DFT results

transition-state theory on optB88-vdW//r2SCAN+rVV10 run on bare W(110), tetrakis(dimethylamido)hafnium adsorbed on a full inhibitor layer of hexafluoroacetylacetone (enol) (bound by Hhfac → C5HO2F6* + ½ H2; 2.0 per nm²), 1.48 nm² cell (remark: not checked against measurements; with estimated vibrations) finished: Arrhenius activation energy for molecular desorption (250 °C) = 1.08 eV, lg(k_des/s⁻¹), molecular desorption, T = 150 °C = 6.3, lg(k_des/s⁻¹), molecular desorption, T = 250 °C = 8.7, lg(k_des/s⁻¹), molecular desorption, T = 350 °C = 10.4
r²SCAN run on melt-quenched amorphous InGaZnO4 (quench rate 3 K/ps), O atom (bonded to 2 In and 1 Ga; 2.66 Å from the defect) at an O vacancy holding one H (charge -1; as H on metal; the missing O was bonded to 1 In and 2 Ga; nearest metals Ga at 1.6 Å, In at 1.6 Å, Ga at 2.2 Å, In at 3.1 Å and Ga at 3.6 Å) (remark: such values missed their lab check; a learned potential made the glass; metals trap two of the electrons, and in HSE06 such forms are almost never as stable as charge +1) finished: oxygen-17 quadrupolar coupling C_Q = 3.92 MHz, electric field gradient asymmetry parameter = 0.58
rev-vdW-DF2 run on reaction MoH(Cp)* → Mo(Cp)* + H* on Si-terminated Mo3Si(110) (remark: this method puts whole depositions too far uphill) finished: reaction energy relative to isolated adsorbed species, without coadsorbate interactions = 0.12 eV
r²SCAN run on indium zinc oxide (amorphous, 1 In per 2 Zn), O atom (bonded to 2 In and 2 Zn; to 2 In and 1 Zn without the defect; 3.69 Å from the defect) at an O vacancy (charge 0; the missing O was bonded to 4 In; nearest metals In at 1.7 Å, In at 1.8 Å, In at 2.5 Å, Zn at 2.9 Å and In at 2.9 Å) (remark: such values missed their lab check; a learned potential made the glass; includes a lasting rearrangement of the glass) finished: oxygen-17 quadrupolar coupling C_Q = 4.25 MHz, electric field gradient asymmetry parameter = 0.57